{"formula": "Ru8Nb", "sg": "I4/mmm, #139", "xc": "DFT-r2SCAN", "calculated density [g/cm^3]": 11.81, "average nearest-neighbor distance [Å]": 2.645, "unit-cell parameter a [Å]": 8.154, "cell parameter along the c axis [Å]": 3.813, "average nearest-neighbor distance at the 12-coordinate Nb site [Å]": 2.755}
{"formula": "Pt6FeCr", "sg": "P4/mmm, #123", "xc": "DFT-PBEsol", "calculated density [g/cm^3]": 18.39, "average nearest-neighbor distance [Å]": 2.731, "unit-cell parameter a [Å]": 3.865, "cell parameter along the c axis [Å]": 7.727, "average nearest-neighbor distance at the 12-coordinate Fe site [Å]": 2.731}
{"formula": "Sn3Cu3Au4Ni2", "sg": "P3m1, #156", "xc": "DFT-r2SCAN", "calculated density [g/cm^3]": 11.91, "average nearest-neighbor distance [Å]": 2.593, "unit-cell parameter a [Å]": 4.208, "cell parameter along the c axis [Å]": 13.20, "average first-shell bond length around the Au site [Å]": 3.075}
{"formula": "TiS2", "sg": "P63mc, #186", "xc": "r²SCAN+rVV10", "calculated density [g/cm^3]": 3.161, "average nearest-neighbor distance [Å]": 2.420, "unit-cell parameter a [Å]": 3.414, "cell parameter along the c axis [Å]": 11.66, "average nearest-neighbor distance at the 6-coordinate Ti site [Å]": 2.421, "experiment": "TiS2 (hexagonal, P-3m1): density = 3.22 g/cm³"}
{"formula": "CuUKTe3", "sg": "Cmcm, #63", "xc": "DFT-PBEsol", "calculated density [g/cm^3]": 6.563, "average nearest-neighbor distance [Å]": 2.818, "unit-cell parameter a [Å]": 4.229, "lattice constant b [Å]": 15.58, "cell parameter along the c axis [Å]": 11.12, "average first-shell bond length around the Te site [Å]": 2.613}
{"formula": "Ag5In4", "sg": "I4/mmm", "xc": "DFT-PBEsol", "calculated density [g/cm^3]": 9.495, "average nearest-neighbor distance [Å]": 2.960, "unit-cell parameter a [Å]": 9.198, "cell parameter along the c axis [Å]": 4.129, "average nearest-neighbor distance at the 12-coordinate In site [Å]": 3.029}
{"formula": "PdCo4Si5", "sg": "P4/m, #83", "xc": "DFT-PBEsol", "calculated density [g/cm^3]": 7.230, "average nearest-neighbor distance [Å]": 2.373, "unit-cell parameter a [Å]": 6.449, "cell parameter along the c axis [Å]": 2.665, "average nearest-neighbor distance at the 14-coordinate Pd site [Å]": 2.674}
{"formula": "Pt2Co3Si5", "sg": "P4/mmm, #123", "xc": "DFT-r2SCAN", "calculated density [g/cm^3]": 9.835, "average nearest-neighbor distance [Å]": 2.459, "unit-cell parameter a [Å]": 2.875, "cell parameter along the c axis [Å]": 14.45, "average nearest-neighbor distance at the 8-coordinate Pt site [Å]": 2.645}
{"formula": "Co4VSc3", "sg": "P4/mmm, #123", "xc": "DFT-r2SCAN", "calculated density [g/cm^3]": 6.184, "average nearest-neighbor distance [Å]": 2.577, "unit-cell parameter a [Å]": 2.987, "cell parameter along the c axis [Å]": 12.69, "average nearest-neighbor distance at the 8-coordinate V site [Å]": 2.461}
{"formula": "Zn3CdS2Se2", "sg": "R-3m", "xc": "DFT-r2SCAN", "calculated density [g/cm^3]": 5.954, "average nearest-neighbor distance [Å]": 2.613, "unit-cell parameter a [Å]": 3.732, "cell parameter along the c axis [Å]": 36.81, "average nearest-neighbor distance at the 6-coordinate Zn site [Å]": 2.622}
{"formula": "GaAuZr", "sg": "P63/mmc, #194", "xc": "DFT-r2SCAN", "calculated density [g/cm^3]": 10.91, "average nearest-neighbor distance [Å]": 2.725, "unit-cell parameter a [Å]": 4.462, "cell parameter along the c axis [Å]": 6.320, "average nearest-neighbor distance at the 3-coordinate Au site [Å]": 2.576}
{"formula": "Sn2Al5", "sg": "C2/m, #12", "xc": "DFT-PBEsol", "calculated density [g/cm^3]": 4.471, "average nearest-neighbor distance [Å]": 2.850, "unit-cell parameter a [Å]": 10.21, "lattice constant b [Å]": 3.985, "cell parameter along the c axis [Å]": 7.162, "angle between the a and c axes of the conventional cell [degrees]": 108.4}